Computed values

- amorphous InGaZnO4 with a low mass density of 5.24 g cm⁻³, O atom (bonded to 1 In and 2 Ga; 3.54 Å from the defect) at an O vacancy (charge +2; the missing O was bonded to 2 Ga and 1 Zn; nearest metals Ga at 1.8 Å, Ga at 2.0 Å, Zn at 2.3 Å, Zn at 3.0 Å and Zn at 3.7 Å): DFT (r2SCAN) (remark: not checked against measurements; a learned potential made the glass; includes a lasting rearrangement of the glass; without the cell's charged background, about 0.2 eV higher per unit of positive charge; with the core hole its sign may differ) initial-state O 1s binding-energy shift (relative to its element's mean in the defect-free film) 0.33 eV, initial-state O 1s binding-energy shift (relative to the same atom without the defect) -0.15 eV